Computed values

Crystal; Symmetry; Case; Functional; Remark; Result
NiSi; Pnma; randomly placed Sb atoms on Si sites, 3.1 per 100 lattice sites, or 6% of the Si sites; GGA-PBEsol; -; g(EF), electronic density of states per atom at the Fermi level 0.29 states/(eV atom)
ligand exchange Co(acac)2 + BCl3 → Co(acac)Cl + BCl2OC(CH3)(CHC(CH3)(O)) in the gas phase; -; acac: acetylacetonate; ωB97M-V//ωB97X-D3(BJ); not checked against measurements; transition-state enthalpy (298 K, quartet, step 1 of 2) relative to infinitely separated reactants -30.6 kJ mol⁻¹
monoclinic gallium(III) oxide; -; O(i), total spin moment of 1 μB in the +1 charge state and 0 μB in the 0 charge state; HISS; this method missed its lab check; "trap level Et − Ev (+1/0) 1.99 eV; trap depth Ec − Et (+1/0) 3.40 eV"
wurtzite cadmium selenide; -; Li(i); HSE06 + a hydrogenic model with r²SCAN's band mass; "a lower state may be missing; spin-orbit coupling matters here, and is left out; this method missed its lab check"; "trap level Et − Ev (+1/0) 1.57 eV; trap depth Ec − Et (+1/0) 0.02 eV"
Ba-doped antipolar orthorhombic Pbca Hf0.5Zr0.5O2 with 3.12% Ba on the cation sites and 1.56% charge-compensating O vacancies on the O sites; -; coherent with the (001) plane of the polar phase at +3% biaxial strain, in its own most stable orientation, one SQS supercell (Zr16Hf15BaO63); LDA; not checked against measurements; "shortest lattice parameter of the pseudocubic cell 4.857 Å; bpc (apc ≤ bpc ≤ cpc) 5.149 Å; maximum pseudocubic lattice parameter 5.374 Å"
α-aluminum oxide; -; Pb(Al), total spin moment of 1 μB in the 0 charge state and 0 μB in the -1 charge state; r²SCAN; such values missed their lab check; "photoluminescence linewidth at 0 K for recombination of a conduction-band electron with the defect in charge state 0 0.66 eV; emission FWHM at 0 K for hole capture in charge state -1 0.61 eV"
bare, distorted (100) surface of cubic TaN; -; "surface Ta atom (bonded to 5 N, and to F of the adsorbate; 0.5 Å below the adsorbate-free surface's top heavy atom) beside reacted CF (split into C (on N and Ta) and F (on Ta)), 0.65 nm⁻² coverage"; r²SCAN on r²SCAN+rVV10 geometries; "the thin slab distorts; the surface is metastable, as it has a lower form; other products may be lower"; "ground-state q_Bader(Ta) 2.20 e; Bader charge on Ta in the core-hole state, including the charge of the hole 1.71 e"
polar orthorhombic (Pca21) Hf0.5Zr0.5O2 with Al on 12.5% of the cation sites and Mo on 6.25% of the cation sites; -; stress-free, one quasi-random Hf13Zr13Al4Mo2O64 cell, single domain, axis 1 the long one and 3 along the polarization as counted from fluorite; r²SCAN; not checked against measurements; "elastic stiffness C44 64 GPa; elastic stiffness C55 27 GPa; elastic stiffness C66 77 GPa"